Simulation summary

| Crystal | Method | Height of Nb above the clean surface's top atoms [Å] | Displacement of Nb from the lattice site [Å] | Distance from Nb to the nearest Ru [Å] | Distance from Nb to the nearest Al [Å] | Bader charge of Nb [e] | Largest displacement of a host atom [Å] |
|---|---|---|---|---|---|---|---|
| Al-terminated RuAl(100) with one Ru atom 4.3 Å below the surface replaced by Nb | rev-vdW-DF2 | -4.36 | 0.06 | 2.71 | 2.72 | 0.60 | 0.21 |